First-principles data

| formula | symmetry | case | theory | median group speed of heat-carrying modes in the direction of poorest heat conduction [km/s] | median heat-carrier lifetime in the least thermally conductive direction [ps] |
|---|---|---|---|---|---|
| titanium dibromide (TiBr$_2$) | P$\bar{3}$m1 | at 300 K | r²SCAN+U+rVV10 | 0.90 | 19 |
| ordered GaSe$_{0.5}$S$_{0.5}$ | P$\bar{3}$m1 | at 600 K | r²SCAN+rVV10 | 1.4 | 40 |